Computed values

crystal; symmetry; case; functional; remark; result
Rb2ThPbS4; P2/m; Sr substituting for Pb, 1 in 4; PBEsol0; -; "theoretical widest gap near the Fermi level 3.387 eV; theoretical gap between filled and empty levels 3.387 eV"
In5Ga3As8; Pmm2; S substituting for As (site 1 of 6), 1 in 16; DFT (PBEsol); doubtful; substitution energy -0.16 eV
AgAu2Mg4Rh; R-3m; -; rev-vdW-DF2; -; density of states within about 0.4 eV of the Fermi level 0.326 states/eV per atom
CuSb2Tb; P4/nmm; -; MS-B86bl; -; net moment 1.46 μB/atom
ordered Hf0.5Zr0.25Ti0.25Se2; P2; -; HSE06+D3; -; "lattice constant a 6.282 Å; lattice constant b 7.400 Å; lattice constant c 6.402 Å; density 6.293 g/cm³; mean distance to the nearest neighbour 2.605 Å; β of the conventional cell 90.10 °"
Zr5RhZn4; P4/mmm; (110) surface, 9.4 Å film; r2SCAN+SOC; -; density of states within about 0.2 eV of the Fermi level 0.855 states/eV per atom
C2FeGd; Amm2; -; hybrid DFT (HSE06); -; net moment 2.27 μB/atom
SnW5; Cmmm; -; DFT (LDA); doubtful: it includes the strain energy of another functional's geometry; energy of formation 0.34 eV/atom
Zr2TaSiC4; P3m1; (11-20) surface, 5.1 Å film; BEEF-vdW; -; work function 3.78 eV
RhPt; I41/amd; neutral Pt-on-Rh antisite, 32-atom cell; rev-vdW-DF2; -; density of states within about 0.4 eV of the Fermi level 1.589 states/eV per atom
GeNi2Y; P6_3/mmc; -; MACE-MPA-0 (machine-learned potential); -; volume 16.6 Å³/atom
LaTaSi3; P63/mmc; -; hybrid DFT (HSE06); doubtful: it includes the strain energy of another functional's geometry; energy of formation -0.67 eV/atom
AgCuSnTe3; P2_1/m; neutral H in an interstitial position (H_i), supercell of 24 atoms; hybrid DFT (HSE06); -; density of states within about 0.4 eV of the Fermi level 0.302 states/eV per atom
As5BGa2In2; I-4m2; Si substituting for B (SiB), substituted fraction x = 1/5; hybrid DFT (HSE06); doubtful; substitution energy -1.19 eV
IrCu; -; (110) film, about 8 Å thick ({110} on the underlying tetragonal axes), with Ni for the outermost Cu; DFT (PBEsol); -; "mean distance to the nearest neighbour 2.469 Å; height between the outermost atoms 5.549 Å; distance from a replaced site to the nearest atom of the rest of the film 2.418 Å"
Mg2Rh; I4/mmm; (110) surface plane, d_slab = 11.2 Å; DFT (r2SCAN); -; work function 4.11 eV
CaMgSn6; P4/mmm; neutral Sn vacancy defect (VSn) (next to 2 Ca, 2 Mg and 8 Sn), 32-atom supercell, referenced to the pure elements; DFT (PBEsol); -; defect formation energy 0.66 eV
NbSeTe; Cm; -; rVV10; -; energy of formation -0.57 eV/atom
Mg2MnO3; Immm; Au substituting for Mn (AuMn), substituted fraction x = 1/6; optPBE-vdW; -; "theoretical widest gap near the Fermi level 0.318 eV; theoretical gap between filled and empty levels 0.318 eV"
AsFrO6Te; P312; neutral O vacancy defect (VO), supercell of 27 atoms; hybrid DFT (HSE06); -; "theoretical widest gap near the Fermi level 3.692 eV; theoretical gap between filled and empty levels 3.692 eV"
NiPd3; I4/mmm; (100) surface plane, d_slab = 7.6 Å; DFT (r2SCAN); -; work function 4.94 eV
BPt2; P6_3/mmc; Te substituting for B (TeB), substituted fraction x = 1/8; DFT (r2SCAN); -; density of states within about 0.4 eV of the Fermi level 0.408 states/eV per atom
CoHf2Sn; P2_1/m; -; DFT (PBEsol); without LO-TO splitting; top optical phonon 224 cm-1
Fe3Ni4Pt; R-3m; neutral Fe vacancy defect (VFe), 32-atom supercell, referenced to the pure elements; SevenNet-0 (machine-learned potential); -; defect formation energy 1.01 eV
CuLaPdSn2; P2_1/m; (100) surface plane, d_slab = 9.1 Å; DFT (LDA); -; density of states within about 0.2 eV of the Fermi level 0.658 states/eV per atom
TiNbWAl; P4mm; (110) surface, 6.9 Å film; hybrid DFT (HSE06); -; work function 4.67 eV
OV; P4/nmm; (001) surface plane, d_slab = 17.9 Å; DFT (r2SCAN); -; theoretical band gap 0.00 eV
Ba2LaO6Ta; C2/m; -; SCAN; -; theoretical band gap 4.09 eV
ordered HfS0.5Se1.5; P2_1/m; -; GLLB-SC; -; hole mass (harmonic mean over directions) 0.317 m_e
FeNiO6Sr2; Fm-3m; neutral Ni antisite on the Fe site (NiFe), supercell of 40 atoms; vdW-DF; -; "density of states within about 0.4 eV of the Fermi level 0.742 states/eV per atom; largest spin moment on one atom 2.597 μB"
Cl6LiRbTe; P312; neutral Rb self-interstitial (Rb_i), supercell of 27 atoms; DD-r2SCANH; -; "theoretical widest gap near the Fermi level 2.410 eV; theoretical gap between filled and empty levels 1.221 eV; net spin moment of the cell 1 μB; largest spin moment on one atom 0.199 μB"
CaNi4Sn6; I-42m; (001) surface plane, d_slab = 4.7 Å; GAM; -; theoretical band gap 0.00 eV